Calculated properties

We ran r2SCAN on Ir2YB [P6_222, no. 180] and found that its ΔH_f is -0.8 eV/atom.